At the DFT (r2SCAN) level, KCu₅S₄ in Amm2, no. 38 (nonmagnetic calculation) shows a density of 4.49 g/cm³, a cohesion energy of 3.63 eV/atom and a density of states at the Fermi level of 0.578 per eV per atom.